Simulation summary

Formula  Space group  System  Method  Remark  Result  observed
δ-MoN  P63mc  -  HSE  -  density of states within about 0.4 eV of the Fermi energy 0.268 states/eV per atom  -
InGa₃Se₃S  R3m, rhombohedral  neutral Va_Ga (next to 1 Ga and 3 Se), supercell size: 32 atoms  rVV10  -  calculated largest spacing between adjacent energy levels near the Fermi level 0.230 eV; calculated electronic gap between occupied and empty levels 0.000 eV  -
Sc2HfSiO7  Cm  neutral Hf vacancy, 44-atom cell, from the pure elements  TM  doubtful: it includes the strain energy of another functional's geometry  formation energy E_f 16.26 eV  -
Cs3LaI6  P42/m  Cl substituting for I (5-fold site), 1 in 24  HSE  -  substitution energy E_sub -0.83 eV  -
Nb2WCN2  P-6m2  (11-20) surface, 8.8 Å film  r²SCAN  -  density of states within about 0.2 eV of the Fermi energy 0.409 states/eV per atom  -
CaGe₂As₂  R3̄m, rhombohedral  isolated sheet, 1L  HSE  -  calculated bandgap 1.29 eV  -
CaScSb  I4/mmm, tetragonal  -  GGA-PBEsol  -  frequency of the lowest Γ-point optical mode (negative values denote imaginary frequencies) 82.41 cm^-1  -
InNiF₆  R3̄, rhombohedral  -  PBEsol+DMFT  -  maximum dynamically screened moment of a d shell in the paramagnetic state 2.812 μ_B; largest instantaneous d-shell magnetic moment 2.841 μ_B  -
TaMo3S7Se  P3m1  As substituting for Se, 1 in 4  r²SCAN+D3(BJ)+SOC  -  density of states within about 0.4 eV of the Fermi energy 0.285 states/eV per atom  -
CaMg₅Sc₄  P4/mmm, tetragonal  neutral Va_Sc (next to 8 Mg and 6 Sc), 40-atom supercell, elemental reference states  r²SCAN+D3(BJ)-ATM  -  formation energy E_f 1.79 eV  -
Pb₈S₄Se₃Te  P1̄, triclinic  -  r²SCAN  -  calculated largest spacing between adjacent energy levels near the Fermi level 0.727 eV; calculated electronic gap between occupied and empty levels 0.727 eV  -
BaAg₂GeSe₄  I222, orthorhombic  Sn_Ge, 1 out of 4  r²SCAN  -  substitution energy E_sub -0.14 eV  -
YNbSn  P4/nmm, tetragonal  -  LDA  -  density of states within about 0.4 eV of the Fermi energy 0.843 states/eV per atom  -
Ti3MoC3  Cmcm  S substituting for C (site 2 of 2), 1 in 12  GGA-PBEsol  -  density of states within about 0.4 eV of the Fermi energy 0.430 states/eV per atom  -
Hf₄InC₂Sb  -  thin film exposing the (112̄0) face, ≈8-Å-thick layer with the outermost Sb substituted by Bi, indices in the ordered crystal's lattice basis  N12  -  E_vac − EF 3.33 eV  -
YZnGa5  P4/mmm  Sn substituting for Ga (11-fold site), 1 in 20  r²SCAN+SOC  -  density of states within about 0.4 eV of the Fermi energy 0.343 states/eV per atom  -
(100) IrPdZnSn surface  I4̄m2, tetragonal  slab thickness = 10.3 Å  r²SCAN  -  mean nearest-neighbour distance 2.650 Å; slab thickness d between the centres of the outermost atoms 8.886 Å; min. internuclear distance 2.554 Å  -
Sr3PbCu2O4F4  Amm2  -  r²SCAN  -  volume per atom 14.6 A^3/atom  -
IrSnSe  P21/c  P substituting for Sn, 1 in 12  SG4  doubtful: it includes the strain energy of another functional's geometry  substitution energy E_sub 0.86 eV  -
Pb₂Cd₅Te₇  P1, triclinic  neutral Va_Te (site 7 of 7), supercell size: 28 atoms  HSE  -  calculated largest spacing between adjacent energy levels near the Fermi level 1.548 eV; calculated electronic gap between occupied and empty levels 1.548 eV  -
(100) HfTa₂Ge₂ surface  P4/mbm, tetragonal  slab thickness = 10.4 Å  r²SCAN+SOC  -  E_vac − EF 4.41 eV  -
In3NP2  I-4m2  Fe substituting for In (next to 2 N and 2 P), 1 in 15  LDA  doubtful: it includes the strain energy of another functional's geometry  substitution energy E_sub 1.22 eV  -
Cd₃STe₂  P3m1, trigonal  neutral Va_S (site 1 of 2), supercell size: 48 atoms  HSE  -  calculated largest spacing between adjacent energy levels near the Fermi level 1.287 eV; calculated electronic gap between occupied and empty levels 1.287 eV  -
(101) Ti₅NiGa₄ surface  P4/mmm, tetragonal  slab thickness = 11.0 Å  optB88-vdW  doubtful  E_vac − EF 3.69 eV  -
(112̄0) InAl₂PSb₂ surface  P3m1, trigonal  slab thickness = 4.3 Å  MS-B86bl  -  ionization potential (IP) 5.32 eV  -
Sr₃Pt  P312, trigonal  K_Sr, 1 out of 18  SevenNet-0 (machine-learned potential)  -  substitution energy E_sub 0.78 eV  -
Hf₃Zr₂ScCoBi₂  Ama2, orthorhombic  -  r²SCAN+rVV10  -  volume per atom 21.4 A^3/atom  -
Hf₂WCr₃  R3̄m, rhombohedral  -  LDA  -  E_f -0.11 eV/atom  -
WAl₅  P6₃22, hexagonal  Y_W, 1 out of 8  r²SCAN  doubtful  substitution energy E_sub 1.55 eV  -
Bi₂Te₂Se  P2₁/m, monoclinic  -  GGA-PBEsol  -  calculated direct band gap 0.568 eV  Bi2Te2Se (R-3m): band gap = 0.3 eV (n-type)
(110) Ge₂Si surface  Cmc2₁, orthorhombic  11.8 Å film with H-terminated surfaces  TASK  -  ionization potential (IP) 4.52 eV  -
K₂CuCoH₆  -  thin film exposing the (112̄0) face, ≈11-Å-thick layer with the outermost H substituted by Br, indices in the ordered crystal's lattice basis  HSE  -  electron affinity 4.66 eV  -